First-principles data

With PBEsol ΔSCF on r2SCAN+rVV10 geometries, we obtain for a Sn atom (in a molecule with no bond to the surface; bonded to 4 N) of intact adsorbed Sn(NMe2)4 on α-cristobalite SiO2(101) with OSiMe3 and OH coverages of 2.4 and 2.4 nm⁻² (adsorption density 0.61 nm⁻²) (remark: not checked against measurements; one of several forms of this termination; at best metastable, as a reacted form is lower) a Sn 3d5/2 XPS shift relative to Sn bonded to 4 N in tetrakis(dimethylamido)tin vapor of -0.32 eV. With r2SCAN ΔSCF on r2SCAN+rVV10 geometries, we obtain for a Sn atom (in C2H7OSn; bonded to O and 2 C, and to O of the surface) of the adsorbed product of the step O-SnMe3* + H2O → O-SnMe2(OH)* + CH4 (earlier: SnMe4 binds at O-H and loses Me as CH4) on a-InGaZnO4 (6.9 OH/nm²) (adsorption density 0.86 nm⁻²) (remark: not checked against measurements; one small patch, and a learned potential made the glass; the surface is metastable, as it has a lower form; the product may have lower forms) a core-level Sn 3d5/2 binding-energy shift (relative to Sn bonded to 4 C in gaseous SnMe4) of 0.55 eV, an initial-state part of the Sn 3d5/2 shift (relative to Sn bonded to 4 C in gaseous SnMe4) of 1.34 eV and a final-state (screening) part of the Sn 3d5/2 shift (relative to Sn bonded to 4 C in gaseous SnMe4) of -0.79 eV.